Simulation summary

compound & symmetry & system & theory & remark & result \\
\hline
RhTeS$_2$ (11-20) surface & R-3m & slab thickness = 8.8 Å & r2SCAN+D3(BJ)-ATM+SOC & doubtful: it includes the strain energy of another functional's geometry & specific surface energy 0.8 J/m2 \\
UPdIn & P-62m & (10-10) surface, 6.2 Å film & r2SCAN+SOC & doubtful: it includes the strain energy of another functional's geometry & specific surface energy 1.3 J/m2 \\
TaWMo$_3$ & I4mm & - & r2SCAN & - & DOS within ~0.4 eV of E$_F$ 0.398 states/eV per atom \\
Sc$_2$CrH$_6$ & Fm-3m & Mn at the Cr position, 1 out of 4 & PBEsol & - & substitution energy E$_{sub}$ -0.4 eV \\
ordered Pd$_2$Al$_{0.5}$Ga$_{0.5}$S$_3$ & P1 & - & r2SCAN & - & average bond length from Al to its 4 closest atoms 2.287 angstrom \\
Hf6VSb2 & P-62m & - & MACE-MPA-0 (machine-learned potential) & - & modulus of rigidity (Hill average) 45.04 GPa; VRH Young's modulus 118.0 GPa; elastic tensor component C$_{11}$ 153.9 GPa; elastic tensor component C$_{12}$ 78.88 GPa; elastic tensor component C$_{13}$ 84.06 GPa; elastic tensor component C$_{33}$ 129.9 GPa \\
Hf$_2$PtS$_3$Se$_3$ & Cm & - & optB88-vdW & doubtful & effective mass of electrons 0.48 m0 \\
CsGeBiBr$_6$ (11-20) surface & P312 & slab thickness = 10.9 Å & HSE12s & - & E$_{vac}$ − E$_{CBM}$ 3.4 eV \\
V$_2$OF$_4$ & P-1 & - & PBEsol & doubtful: it relaxed to a cell whose proportions differ from the given one's by over 8% & maximum atom-resolved spin moment 1.530 μB \\
YMn₂Ga₄ & I4/mmm & - & PBEsol & - & formation energy from the elements -0.3 eV atom⁻¹ \\
Nb$_2$V$_3$Al (10-10) surface & P6$_3$/mmc & slab thickness = 12.7 Å & r2SCAN & - & computed electronic band gap 0.0 eV \\
CsClF & I4/mmm & - & PBEsol & without LO-TO splitting & top zone-centre optical mode 410 cm^-1 \\